Simulation summary

* amorphous In-Ga-Zn oxide (In:Ga:Zn = 3:2:1), O atom (bonded to 1 In and 2 Ga; 3.97 Å from the defect) at interstitial H (charge +1; as a hydroxyl; nearest metals Ga at 2.5 Å, In at 2.7 Å, Zn at 2.8 Å, Ga at 3.1 Å and In at 3.1 Å): LAK on r²SCAN geometries (remark: such values missed their lab check; a learned potential made the glass; includes a lasting rearrangement of the glass) ¹⁷O quadrupolar coupling constant C_Q 4.56 MHz
* amorphous indium gallium zinc oxide with an atomic ratio of In:Ga:Zn = 2:1:3, O atom (bonded to 1 In, 1 Ga and 2 Zn; 3.02 Å from the defect) at interstitial H (charge -1; as H on metal; nearest metals Zn at 1.7 Å, Zn at 1.9 Å, Zn at 2.5 Å, Zn at 2.8 Å and Zn at 3.1 Å): HSE06 on r²SCAN geometries (remark: such values missed their lab check; a learned potential made the glass; usually not the lowest form at this charge; includes a lasting rearrangement of the glass) ¹⁷O quadrupolar coupling constant C_Q -2.07 MHz
* amorphous InGaO_x (In/Ga = 1/2), O atom (bonded to 1 In and 2 Ga at 1.89 to 2.11 Å) (the lower in coupling of 2 such), defect-free, quenched sample 5: HSE06 on r²SCAN geometries (remark: such values missed their lab check; a learned potential made the glass) ¹⁷O quadrupolar coupling constant C_Q 3.72 MHz
* amorphous Ga-Zn oxide (Ga:Zn = 1:5), O atom (bonded to 4 Zn at 1.90 to 1.98 Å), defect-free, quenched sample 4: HSE06 on r²SCAN geometries (remark: such values missed their lab check; a learned potential made the glass) ¹⁷O quadrupolar coupling constant C_Q -1.72 MHz
* amorphous indium gallium zinc oxide with an atomic ratio of In:Ga:Zn = 2:1:2, O atom (bonded to 2 In and 2 Zn; to 2 In and 1 Zn without the defect; 3.46 Å from the defect) at an O vacancy (charge +2; the missing O was bonded to 1 In, 1 Ga and 1 Zn; nearest metals Ga at 1.9 Å, Zn at 2.0 Å, In at 2.6 Å, Ga at 3.3 Å and Ga at 3.3 Å): r²SCAN (remark: such values missed their lab check; a learned potential made the glass; includes a lasting rearrangement of the glass) ¹⁷O quadrupolar coupling constant C_Q -1.91 MHz, electric field gradient asymmetry parameter 0.78
* amorphous InGaZnO4, O atom (bonded to 2 Ga and 1 Zn; 3.25 Å from the defect) at an O vacancy with one H 2.2 Å away (charge -1; as H on metal; the missing O was bonded to 1 Ga and 2 Zn; the metals nearest to the vacant site are Zn at 1.6 Å, Ga at 1.7 Å, Zn at 1.7 Å, Zn at 2.7 Å and Zn at 3.3 Å): HSE06 on r²SCAN geometries (remark: such values missed their lab check; a learned potential made the glass; it may ionize in a larger cell; metals trap two of the electrons, and in HSE06 such forms are almost never as stable as charge +1) ¹⁷O quadrupolar coupling constant C_Q 4.91 MHz
* amorphous indium gallium zinc oxide with an atomic ratio of In:Ga:Zn = 5:1:6, O atom (bonded to 1 In and 2 Zn; to 1 In and 3 Zn without the defect; 2.79 Å from the defect) at an O vacancy (charge 0; the missing O was bonded to 2 In and 1 Ga; nearest metals In at 1.6 Å, Ga at 1.7 Å, In at 2.4 Å, Zn at 3.3 Å and In at 3.6 Å): LAK on r²SCAN geometries (remark: such values missed their lab check; a learned potential made the glass; it may ionize in a larger cell) ¹⁷O quadrupolar coupling constant C_Q 2.62 MHz
* amorphous GaZnO_x (Ga/Zn = 1/2), O atom (bonded to 4 Zn at 1.87 to 2.16 Å), defect-free, quenched sample 4: r²SCAN (remark: such values missed their lab check; a learned potential made the glass) ¹⁷O quadrupolar coupling constant C_Q 1.96 MHz, electric field gradient asymmetry parameter 0.87
* amorphous InZnO_x (In/Zn = 5/1), O atom (bonded to 3 In and 1 Zn; to 2 In and 1 Zn without the defect; 3.18 Å from the defect) at interstitial H (charge -1; as a hydroxyl; nearest metals Zn at 2.5 Å, In at 2.7 Å, In at 2.9 Å, In at 2.9 Å and In at 3.1 Å): HSE06 on r²SCAN geometries (remark: such values missed their lab check; a learned potential made the glass; it may ionize in a larger cell; metals trap two of the electrons, and in HSE06 such forms are almost never as stable as charge +1; includes a lasting rearrangement of the glass) ¹⁷O quadrupolar coupling constant C_Q 3.31 MHz
* amorphous InGaO_x (In/Ga = 3/1), O atom (bonded to 3 In at 2.09 to 2.12 Å), defect-free, quenched sample 7: r²SCAN (remark: such values missed their lab check; a learned potential made the glass) ¹⁷O quadrupolar coupling constant C_Q 3.22 MHz, electric field gradient asymmetry parameter 0.46
* amorphous indium gallium zinc oxide with an atomic ratio of In:Ga:Zn = 10:1:1, O atom (bonded to 3 In and 1 Ga at 1.90 to 2.29 Å), defect-free, quenched sample 5: HSE06 on r²SCAN geometries (remark: such values missed their lab check; a learned potential made the glass) ¹⁷O quadrupolar coupling constant C_Q -1.69 MHz
* amorphous In-Ga-Zn oxide (In:Ga:Zn = 2:3:1), O atom (bonded to 3 Ga; 3.24 Å from the defect) at an O vacancy (charge +2; the missing O was bonded to 2 In, 1 Ga and 1 Zn; nearest metals In at 2.0 Å, Zn at 2.0 Å, In at 2.4 Å, Ga at 2.6 Å and Ga at 3.6 Å): LAK on r²SCAN geometries (remark: such values missed their lab check; a learned potential made the glass) ¹⁷O quadrupolar coupling constant C_Q 5.15 MHz
* amorphous In-Ga oxide (In:Ga = 1:5), O atom (bonded to 3 Ga; 3.46 Å from the defect) at an O vacancy (charge +2; the missing O was bonded to 3 Ga; nearest metals Ga at 2.1 Å, Ga at 2.5 Å, Ga at 2.8 Å, Ga at 3.1 Å and Ga at 3.2 Å): HSE06 on r²SCAN geometries (remark: such values missed their lab check; a learned potential made the glass) ¹⁷O quadrupolar coupling constant C_Q 5.22 MHz
* amorphous indium gallium zinc oxide with an atomic ratio of In:Ga:Zn = 1:3:6, O atom (bonded to 2 Ga and 1 Zn; 2.85 Å from the defect) at interstitial H (charge -1; as a hydroxyl; nearest metals Zn at 2.4 Å, Ga at 2.4 Å, Zn at 2.5 Å, Zn at 2.6 Å and Ga at 2.6 Å): LAK on r²SCAN geometries (remark: such values missed their lab check; a learned potential made the glass; metals trap two of the electrons, and in HSE06 such forms are almost never as stable as charge +1; includes a lasting rearrangement of the glass; the sign means little, as η is near 1) ¹⁷O quadrupolar coupling constant C_Q -4.01 MHz
* amorphous indium gallium zinc oxide with an atomic ratio of In:Ga:Zn = 1:3:2, O atom (bonded to 2 Ga and 2 Zn; 2.78 Å from the defect) at an O vacancy (charge 0; the missing O was bonded to 1 In and 2 Ga; nearest metals Ga at 1.8 Å, In at 1.8 Å, Ga at 2.8 Å, Ga at 3.3 Å and Zn at 3.3 Å): HSE06 on r²SCAN geometries (remark: such values missed their lab check; a learned potential made the glass) ¹⁷O quadrupolar coupling constant C_Q 2.84 MHz
* amorphous InZnO_x (In/Zn = 1/3), O atom (bonded to 1 In and 3 Zn; 3.40 Å from the defect) at an O vacancy with one H 3.0 Å away (charge -1; as H on metal; the missing O was bonded to 1 In and 3 Zn; the metals nearest to the vacant site are Zn at 1.4 Å, Zn at 1.5 Å, In at 2.1 Å, Zn at 2.5 Å and Zn at 3.2 Å): LAK on r²SCAN geometries (remark: such values missed their lab check; a learned potential made the glass; it may ionize in a larger cell; metals trap two of the electrons, and in HSE06 such forms are almost never as stable as charge +1) ¹⁷O quadrupolar coupling constant C_Q -1.27 MHz
* amorphous InZnO_x (In/Zn = 2/1), O atom (bonded to 2 In and 2 Zn at 1.99 to 2.26 Å), defect-free, quenched sample 3: r²SCAN (remark: such values missed their lab check; a learned potential made the glass) ¹⁷O quadrupolar coupling constant C_Q 1.36 MHz, electric field gradient asymmetry parameter 0.27
* amorphous InZnO_x (In/Zn = 1/1), O atom (bonded to 1 In and 3 Zn; 3.53 Å from the defect) at an O vacancy (charge +2; the missing O was bonded to 2 In and 2 Zn; nearest metals Zn at 2.1 Å, Zn at 2.2 Å, In at 2.3 Å, In at 2.8 Å and In at 3.3 Å): r²SCAN (remark: such values missed their lab check; a learned potential made the glass) ¹⁷O quadrupolar coupling constant C_Q -1.17 MHz, electric field gradient asymmetry parameter 0.57
* amorphous InGaO_x (In/Ga = 2/1), O atom (of a hydroxyl; neighbours In at 2.19 Å (which has 6 O), In at 2.20 Å (6 O), In at 2.34 Å (4 O); H at 0.974 Å; 0.97 Å from the defect) at interstitial H (charge -1; as a hydroxyl; nearest metals In at 2.5 Å, Ga at 2.6 Å, In at 2.6 Å, In at 2.7 Å and In at 3.3 Å): HSE06 on r²SCAN geometries (remark: such values missed their lab check; a learned potential made the glass; metals trap two of the electrons, and in HSE06 such forms are almost never as stable as charge +1) ¹⁷O quadrupolar coupling constant C_Q -5.60 MHz, electric field gradient asymmetry parameter 0.61
* amorphous In-Ga-Zn oxide (In:Ga:Zn = 1:1:4), O atom (bonded to 2 In and 2 Zn; 3.23 Å from the defect) at an O vacancy (charge 0; the missing O was bonded to 2 In and 2 Zn; nearest metals In at 1.5 Å, Zn at 1.8 Å, Zn at 2.2 Å, Ga at 3.0 Å and In at 3.1 Å): LAK on r²SCAN geometries (remark: such values missed their lab check; a learned potential made the glass) ¹⁷O quadrupolar coupling constant C_Q -1.97 MHz
* amorphous Ga2O3, O atom (bonded to 3 Ga; 3.90 Å from the defect) at interstitial H (charge -1; as H on metal; nearest metals Ga at 1.6 Å, Ga at 2.5 Å, Ga at 3.0 Å, Ga at 3.2 Å and Ga at 3.3 Å): LAK on r²SCAN geometries (remark: such values missed their lab check; a learned potential made the glass; usually not the lowest form at this charge; includes a lasting rearrangement of the glass) ¹⁷O quadrupolar coupling constant C_Q 6.00 MHz
* amorphous indium gallium zinc oxide with an atomic ratio of In:Ga:Zn = 1:4:1, O atom (bonded to 1 In and 2 Ga at 1.82 to 2.13 Å), defect-free, quenched sample 7: HSE06 on r²SCAN geometries (remark: such values missed their lab check; a learned potential made the glass) ¹⁷O quadrupolar coupling constant C_Q 5.21 MHz
* amorphous indium gallium zinc oxide with an atomic ratio of In:Ga:Zn = 3:1:1, O atom (bonded to 3 In at 2.06 to 2.21 Å), defect-free, quenched sample 8: r²SCAN (remark: such values missed their lab check; a learned potential made the glass) ¹⁷O quadrupolar coupling constant C_Q 3.38 MHz, electric field gradient asymmetry parameter 0.85
* amorphous In2O3, O atom (bonded to 3 In; 2.72 Å from the defect) at an O vacancy holding two H (charge 0; as two H on metals; the missing O was bonded to 4 In; nearest metals In at 2.0 Å, In at 2.2 Å, In at 2.3 Å, In at 2.4 Å and In at 3.3 Å): LAK on r²SCAN geometries (remark: such values missed their lab check; a learned potential made the glass) ¹⁷O quadrupolar coupling constant C_Q 4.91 MHz
* amorphous indium gallium zinc oxide with an atomic ratio of In:Ga:Zn = 1:1:2, O atom (bonded to 1 Ga and 2 Zn; 3.82 Å from the defect) at an O vacancy (charge +2; the missing O was bonded to 4 Zn; nearest metals Zn at 2.2 Å, Zn at 2.5 Å, Zn at 2.6 Å, Ga at 3.3 Å and Ga at 3.6 Å): r²SCAN (remark: such values missed their lab check; a learned potential made the glass) ¹⁷O quadrupolar coupling constant C_Q 3.53 MHz, electric field gradient asymmetry parameter 0.86
* amorphous In-Ga-Zn oxide (In:Ga:Zn = 2:1:1), O atom (bonded to 3 In and 1 Zn at 1.96 to 2.23 Å), defect-free, quenched sample 8: HSE06 on r²SCAN geometries (remark: such values missed their lab check; a learned potential made the glass) ¹⁷O quadrupolar coupling constant C_Q -2.46 MHz
* amorphous GaZnO_x (Ga/Zn = 1/1), O atom (of a hydroxyl; neighbours Ga at 1.86 Å (which has 4 O), Zn at 1.97 Å (4 O); H at 0.986 Å; 0.99 Å from the defect) at interstitial H (charge +1; as a hydroxyl; nearest metals Ga at 2.4 Å, Zn at 2.4 Å, Ga at 2.7 Å, Ga at 2.7 Å and Zn at 2.9 Å): HSE06 on r²SCAN geometries (remark: such values missed their lab check; a learned potential made the glass; includes a lasting rearrangement of the glass) ¹⁷O quadrupolar coupling constant C_Q 7.37 MHz, electric field gradient asymmetry parameter 0.54
* amorphous GaZnO_x (Ga/Zn = 2/1), O atom (bonded to 2 Ga and 1 Zn at 1.86 to 1.99 Å), defect-free, quenched sample 5: HSE06 on r²SCAN geometries (remark: such values missed their lab check; a learned potential made the glass) ¹⁷O quadrupolar coupling constant C_Q 3.44 MHz
* amorphous InGaO_x (In/Ga = 1/1), O atom (bonded to 2 In and 2 Ga; 2.63 Å from the defect) at an O vacancy holding one H (charge +1; as H on metal; the missing O was bonded to 3 Ga; nearest metals Ga at 1.7 Å, Ga at 2.0 Å, Ga at 2.3 Å, Ga at 3.3 Å and In at 3.5 Å): HSE06 on r²SCAN geometries (remark: such values missed their lab check; a learned potential made the glass) ¹⁷O quadrupolar coupling constant C_Q 3.00 MHz
* amorphous indium gallium zinc oxide with an atomic ratio of In:Ga:Zn = 4:1:1, O atom (bonded to 3 In and 1 Zn at 2.00 to 2.36 Å), defect-free, quenched sample 6: r²SCAN (remark: such values missed their lab check; a learned potential made the glass) ¹⁷O quadrupolar coupling constant C_Q 2.87 MHz, electric field gradient asymmetry parameter 0.66
* amorphous InZnO_x (In/Zn = 1/5), O atom (bonded to 1 In and 3 Zn; 3.74 Å from the defect) at interstitial H (charge +1; as a hydroxyl; nearest metals Zn at 2.2 Å, Zn at 2.4 Å, Zn at 2.5 Å, Zn at 2.6 Å and Zn at 3.0 Å): LAK on r²SCAN geometries (remark: such values missed their lab check; a learned potential made the glass; includes a lasting rearrangement of the glass) ¹⁷O quadrupolar coupling constant C_Q -0.94 MHz
* amorphous InZnO_x (In/Zn = 1/2), O atom (bonded to 1 In and 3 Zn; 2.74 Å from the defect) at interstitial H (charge -1; as a hydroxyl; nearest metals Zn at 2.3 Å, Zn at 2.4 Å, In at 2.8 Å, Zn at 3.0 Å and In at 3.0 Å): HSE06 on r²SCAN geometries (remark: such values missed their lab check; a learned potential made the glass; it may ionize in a larger cell; metals trap two of the electrons, and in HSE06 such forms are almost never as stable as charge +1) ¹⁷O quadrupolar coupling constant C_Q 2.88 MHz